Mn2Co3Pd3 in P-4m2 was studied in DFT (PBE), where its DOS near EF (about ±0.2 eV) equals 1.085 states/eV per atom, its degree of spin polarisation around EF equals -42.73 % and its maximum site-projected spin moment equals 3.748 Bohr magnetons. face-centered cubic Ag was studied in PW91, where its DOS near EF (about ±0.2 eV) equals 0.274 states/eV per atom and its average Fermi velocity equals 13.97 10⁵ m/s. RbNb2O5 in No. 65 (biaxially strained by -0.75% in the (001) plane) was studied in DFT (PBEsol), where its DOS near EF (about ±0.2 eV) equals 0.199 states/eV per atom, its strain energy per atom equals 2.213 meV/atom and its average in-plane normal stress (+ tensile, − compressive) equals -3.517 GPa. TaN in No. 189 (biaxially strained by -1.5% in the (0001) plane) was studied in AM05, where its DOS near EF (about ±0.2 eV) equals 0.094 states/eV per atom, its strain energy per atom equals 11.28 meV/atom and its average in-plane normal stress (+ tensile, − compressive) equals -11.11 GPa. Within DFT-LDA, Ti3SeS2 in Cm (+1.6% uniaxial strain along [100], other dimensions held) (remark: doubtful) is found to have a DOS near EF (about ±0.2 eV) of 0.204 states/eV per atom. ZrVN2 in No. 187 (under an applied pressure of 7.5 GPa) was studied in DFT-LDA, where its DOS near EF (about ±0.2 eV) equals 0.468 states/eV per atom and its average Fermi velocity equals 3.170 10⁵ m/s. Within DFT (PBEsol), Ti3Ir3GeSi2 in No. 174 (biaxially strained by +1% in the (0001) plane) is found to have a DOS near EF (about ±0.2 eV) of 0.800 states/eV per atom, a strain energy per atom of 3.787 meV/atom and an average in-plane normal stress (+ tensile, − compressive) of 4.181 GPa. AlCu in No. 123 was studied in WC, where its DOS near EF (about ±0.2 eV) equals 0.341 states/eV per atom and its average Fermi velocity equals 9.636 10⁵ m/s. CuO in P42/mmc was studied in DFT (PBE), where its DOS near EF (about ±0.2 eV) equals 0.555 states/eV per atom and its average Fermi velocity equals 2.986 10⁵ m/s. Within PBE+D3, CuSnO2 in No. 99 (under an applied pressure of 2 GPa) is found to have a DOS near EF (about ±0.2 eV) of 0.436 states/eV per atom and an average Fermi velocity of 3.472 10⁵ m/s. WP2 in C2/m (-1.6% uniaxial strain along [010]) was studied in DFT (PBEsol), where its DOS near EF (about ±0.2 eV) equals 0.260 states/eV per atom, its strain energy per atom equals 3.550 meV/atom and its uniaxial stress (tension positive) equals -4.816 GPa. Within DFT (PBEsol), RuNiGe4 in No. 166 (under biaxial strain of +2% in the (10-10) plane, other dimensions fixed) is found to have a DOS near EF (about ±0.2 eV) of 0.515 states/eV per atom, a strain energy per atom of 10.36 meV/atom and an average in-plane normal stress (+ tensile, − compressive) of 5.301 GPa. Within r2SCAN meta-GGA, rock-salt ScS in Fm-3m (-1.5% biaxial strain in the (110) plane) is found to have a DOS near EF (about ±0.2 eV) of 0.499 states/eV per atom, an average Fermi velocity of 7.520 10⁵ m/s, a strain energy per atom of 5.200 meV/atom and an average in-plane normal stress (+ tensile, − compressive) of -3.099 GPa. Within WC, NbW in No. 67 is found to have a DOS near EF (about ±0.2 eV) of 0.617 states/eV per atom. Within DFT (PBEsol), a 2D sheet of TiSeTe (fixed HfSeTe cell) is found to have a DOS near EF (about ±0.2 eV) of 0.257 states/eV per atom. Within r²SCAN+SOC, rock-salt NbC in No. 225 is found to have a DOS near EF (about ±0.2 eV) of 0.351 states/eV per atom, an average Fermi velocity of 8.422 10⁵ m/s, an arithmetic mean of the Voigt and Reuss shear moduli of 209.7 GPa, a modulus of elasticity (Hill average) of 514.1 GPa, an elastic constant C11 of 675.9 GPa and an elastic constant C12 of 130.9 GPa. Experiment gives NbC (Fm-3m) a shear modulus of 200 GPa (cubic, 293 K), a Young's modulus of 580 GPa, a C11 of 620 GPa (rock salt, single crystal) and a C12 of 200 GPa (rock salt, single crystal). Ni2AlAs in Pmn21 (-0.8% biaxial strain in the (001) plane) was studied in r2SCAN meta-GGA, where its DOS near EF (about ±0.2 eV) equals 0.299 states/eV per atom. A 2D sheet of Hf3VSe8 (+0.8% in-plane biaxial strain) was studied in DFT (PBEsol) (remark: doubtful: the average over energy may be far from the value at the Fermi level itself, and can even change the other way), where its DOS near EF (about ±0.2 eV) equals 0.487 states/eV per atom. W3Pt in No. 221 (fixed Fe3Pt cell) was studied in r2SCAN meta-GGA, where its DOS near EF (about ±0.2 eV) equals 0.546 states/eV per atom and its average Fermi velocity equals 8.623 10⁵ m/s. Within r2SCAN meta-GGA, BiRuO3 in No. 161 is found to have a DOS near EF (about ±0.2 eV) of 0.614 states/eV per atom. Within LAK, W7Nb in No. 115 (remark: doubtful) is found to have a DOS near EF (about ±0.2 eV) of 0.458 states/eV per atom. Within r2SCAN meta-GGA, fluorite-type CoSi2 is found to have a DOS near EF (about ±0.2 eV) of 0.319 states/eV per atom and an average Fermi velocity of 7.968 10⁵ m/s. Mn2CoPdNi4 in No. 47 (fixed Mn2PtPdNi4 cell) was studied in DFT (PBEsol), where its DOS near EF (about ±0.2 eV) equals 1.110 states/eV per atom, its degree of spin polarisation around EF equals 0.13 % and its maximum site-projected spin moment equals 3.248 Bohr magnetons. Ge2SiC in No. 187 was studied in rev-vdW-DF2, where its DOS near EF (about ±0.2 eV) equals 0.244 states/eV per atom and its average Fermi velocity equals 3.642 10⁵ m/s.